Simulation summary

r2SCAN+U run on CaWO4 in I41/a finished: average linear thermal expansivity at T = 300 K from a full QHA calculation with r2SCAN+U = 12.6 ppm/K, absolute ratio of negative- to positive-Grüneisen mode contributions to thermal expansion at 300 K, calculated with r²SCAN+U = 0.00 %; vs measured: linear thermal expansion coefficient = 14.1 10⁻⁶/K (scheelite, polycrystal, 298 to 1123 K, dilatometry)